First-principles data

optB86b-vdW predicts that hexagonal AgCu6In (space group P-6m2) has a DOS near EF (about ±0.2 eV) of 0.234 states/eV per atom.
LDA gives hexagonal PdO2 (space group P63mc) (+1.5% biaxial strain in the (0001) plane) a computed direct gap Eg,dir of 1.389 eV.